We ran optB88-vdW//rev-vdW-DF2 on the reaction Ru(chd)(CO)3* → Ru(chd)(CO)2* + CO* on Ru(10-15) precovered with 5.9 O per nm² (1.69 nm² cell, chd: 1,3-cyclohexadiene) (remark: the same calculation in rev-vdW-DF2 missed its lab check on clean surfaces' barriers; the layer rearranges into a higher form than its reference, and a lower one may exist; the search may have missed a lower arrangement of the layer) and found that its apparent activation barrier, referenced to the gas-phase reactant is -2.52 eV.
When the reaction IrCp(CO)2* → IrCp(CO)* + CO* on Ir(211) precovered with 7.7 O per nm² (1.82 nm² cell) is calculated with r²SCAN+rVV10//rev-vdW-DF2 (remark: the same calculation in rev-vdW-DF2 missed its lab check on clean surfaces' barriers), the apparent activation barrier, referenced to the gas-phase reactant is -2.84 eV and the transition-state energy relative to that on the clean surface, both referenced to the gas phase is 2.61 eV.
When HCOOH* dissociation to HCOO* + H* on N(CH<sub>3</sub>)<sub>2</sub>/Mo(110) with 4.5 N(CH<sub>3</sub>)<sub>2</sub> species/nm² (1.12 nm² cell) is calculated with rev-vdW-DF2 (remark: this method missed its lab check on clean surfaces' barriers; the barrier may be too high, as the path starts above the reactants' lowest state; the layer rearranges into a higher form than its reference, and a lower one may exist; any barrier to entering the layer is left out), the apparent activation barrier, referenced to the gas-phase reactant is -0.54 eV.
We ran RPBE//rev-vdW-DF2 on the reaction Rh(C2H4)2(acac)* → Rh(CH3C(O)CHC(CH2)O)(C2H4)2* + H* on Rh(211) precovered with 5.6 Al per nm² (1.78 nm² cell, acac: acetylacetonate) and found that its apparent activation barrier, referenced to the gas-phase reactant is 0.56 eV.